Calculations on a Zr5Ge3 (10-10) (P63/mcm) contact to Cs2PtC2 (10-10) (P-3m1) with r2SCAN+rVV10 with HSE06 band edges (remark: this method failed a lab check: a barrier's change between two metals on one substrate) yield an n-type barrier height of 1.48 eV and a p-type barrier height of 0.04 eV. With r2SCAN meta-GGA, we obtain for AlN (0001) contacted by NbIr an interface energy of 2.15 J/m2. Calculations on the GaN/a-Ta0.7Hf0.3O2.35 interface with r2SCAN with hybrid band edges (remark: a learned potential made the glass; this method failed a lab check: barrier for electrons) yield an electron barrier height of 1.418 eV. With r2SCAN+rVV10 with HSE06 band edges, we obtain for Li (110) in contact with MgAl2O4 (001) an n-type barrier height of 1.68 eV.